First-principles data

- CdScInCl6 in P312, No. 149: r2SCAN+rVV10 ΔE_hull 27 meV atom⁻¹, cohesion energy 3.58 eV per atom, ρ_calc 3.14 g/cm^3
- MoFe4 in I4/m, No. 87: DFT-r2SCAN elastic tensor component C16 19.3 GPa
- MgPdAgAl in F-43m: DFT-r2SCAN elastic tensor component C11 145 GPa, elastic tensor component C12 98.2 GPa, elastic tensor component C44 67.3 GPa
- Ca(NH2)2 in P21/c: DFT-r2SCAN elastic tensor component C44 30.7 GPa, elastic tensor component C55 20.5 GPa, elastic tensor component C66 19.8 GPa, elastic tensor component C15 -6.9 GPa, elastic tensor component C25 14.5 GPa, elastic tensor component C35 2.5 GPa
- SrCaNi4Si2 in P-6m2, No. 187: DFT-r2SCAN Ca quadrupolar coupling magnitude 3.74 MHz, highest nuclear quadrupole resonance frequency of calcium 0.802 MHz, EFG tensor eigenvalue V_zz for Si 5.64 ×10²¹ V/m², asymmetry parameter of the electric field gradient at Si 0.00
- BiPtO3 in P2_1/m, No. 11: DFT-r2SCAN bulk modulus 148 GPa
- CuZn2IrO6 in P2_1/c, No. 14: DFT-r2SCAN density of states effective mass for electrons 5.5 m_e, effective conduction band density of states (300 K) 3.2e+20 cm⁻³, CB1–CB2 separation within the CBM spin channel 0.00 eV, hole effective mass m_h* 2.8 m_e, valence band DOS mass 3.1 m_e, 300 K effective density of valence-band states N_V 1.4e+20 cm⁻³
- ZnSn(SO4)2 in R-3, No. 148: DFT-r2SCAN shear elastic modulus 33.3 GPa, Young's modulus E 86.4 GPa, Poisson's ratio 0.30, ρ_calc 4.42 g/cm^3, bulk modulus 68.7 GPa, A^U 0.25